Simulation summary

p(2×2) asymmetric-dimer reconstruction of clean Ge(100), surface Ge atom (bonded to 3 Ge, and to S of the adsorbate; 0.5 Å below the adsorbate-free surface's top heavy atom) beside the adsorbed product of the step H2S → SH* + H* (H2S dissociates at a bond to H), adsorbed at an areal density of 0.78/nm² by HSE06 ΔSCF on r2SCAN+rVV10 geometries (remark: its lab check passed, but had no case like this; a 3p hole stands in for the 3d one; the product may have lower forms) -> Ge 3d5/2 binding energy (referenced to the vacuum level of the adsorbate-free surface, calibrated to one measured line) 34.06 eV, Ge 3d5/2 CLS relative to the substrate component 0.24 eV
bare Si0.5Ge0.5(100), with buckled dimers (p(2×2)), surface Ge atom (bonded to 2 Ge and Si, and to W of the adsorbate; 0.5 Å below the adsorbate-free surface's top heavy atom) beside reacted WF6 (split into F5W (on Ge and Si) and F (on Si)), coverage 0.82 per nm² by r2SCAN ΔSCF on r2SCAN+rVV10 geometries (remark: its lab check passed, but had no case like this; one random arrangement of the alloy; a 3p hole stands in for the 3d one; other products may be lower; less sure, as electrons probably drifted into a level that the hole pulls down) -> Ge 3d5/2 binding energy (referenced to the vacuum level of the adsorbate-free surface, calibrated to one measured line) 34.08 eV, Ge 3d5/2 CLS relative to the substrate component 0.16 eV, final-state component of the Ge 3d5/2 CLS (referenced to the substrate line) -0.10 eV